When In$_4$SnP$_4$F$_{24}$Cl$_2$ (C2) (gap: G0W0) is calculated with G0W0 from r²SCAN, the theoretical smallest direct gap from G₀W₀, neglecting the electron–hole interaction is 7.27 eV.